First-principles data

According to ωB97M-V/SMD//B3LYP-D4, the first transition state in the aqueous cleavage of the B-F bond of [B(OH)F2-F]⁻ by water (helped by HF) (3 further explicit waters, etchant at 1 mol/L, dissociative path; at this point: B-F breaks and H transfer) has a Wiberg bond index (WBI) for the B-F bond to the departing group of 0.14, a central B atomic charge (IAO) of 1.10 e and a q_IAO(leaving F) of -0.57 e.